Computed values

Q: What does r²SCAN give for Sr2TiO3F2 (P4/nmm, #129)?
A: The energy of formation is -3.70 eV/atom.

Q: What does r²SCAN give for RbCuGeF6 (P312, #149)?
A: The calculated smallest direct gap is 0.998 eV.

Task: estimate the HSE06+BSE result for CsCaSbCl6 (P312).
Answer: binding energy of the lowest direct exciton 1.218 eV, energy of the lowest bright exciton 3.243 eV and refractive index at 589 nm with excitons 1.973

Q: What does HSE12 give for Ge2SnSiO8 (Pmmm) (+2% uniaxial strain along [001])?
A: The calculated band gap is 3.95 eV.

Q: What does PBEsol give for CoRu (P-3m1, #164)?
A: The energy of formation is 0.34 eV/atom.

Q: What does HSE06 give for magnesium orthogermanate (Imma, #74)?
A: The density is 4.297 g/cm³, the mean distance to the nearest neighbour is 1.859 Å, the lattice constant a is 5.814 Å, the lattice constant b is 11.75 Å, the lattice constant c is 8.380 Å and the mean distance from the Ge site to its 4 nearest neighbours is 1.768 Å.
Experiment gives Mg2GeO4 (orthorhombic, Pnma) a density of 4.02 g/cm³.

Q: What does r²SCAN give for PbSi5 (Fmm2, #42) (-2% uniaxial strain parallel to [100])?
A: The longest distance from Si to its first shell of neighbours is 2.611 Å and the mean transverse strain is 0.559 %.

Task: estimate the HSE06 result for CsRb3Pd2H8 (P-4, #81) (external pressure of 2 GPa).
Answer: volume 19.8 Å³/atom